Simulation summary

- AlRu2Y2 (space group Immm, no. 71): DFT-r2SCAN incompressibility 113 GPa
- Pd15Fe3Th2 (space group P4/mmm, no. 123): DFT-r2SCAN incompressibility 166 GPa
- CuFeO(OH)2F (space group P-1): r2SCAN+U+rVV10 incompressibility 104 GPa
- Mn4Fe3 (space group I4/mmm): DFT-r2SCAN incompressibility 92 GPa